First-principles data

Q: What does HSE06 on r2SCAN geometries give for a Zn atom (neighbours O at 1.96, 1.97, 1.98 and 2.05 Å; H at 1.84 Å; nearest metal Zn at 2.89 Å; 1.84 Å from the defect) at interstitial H (charge 0; as H on metal; nearest metals Zn at 1.8 Å, Zn at 1.8 Å, Zn at 2.7 Å, Zn at 2.9 Å and Zn at 2.9 Å) in amorphous ternary oxide containing gallium and zinc in a mole ratio of 1 to 5 (remark: a learned potential made the glass; the isotropic part lacks core polarization; this form is never the stable one in HSE06)?
A: The contact hyperfine coupling to the Zn-67 nucleus is -46.7 MHz, the principal ⁶⁷Zn hyperfine coupling constant of smallest magnitude is -31.7 MHz, the ⁶⁷Zn hyperfine principal value (intermediate in magnitude) is -53.5 MHz and the principal value of A(⁶⁷Zn) with the largest magnitude is -55.0 MHz.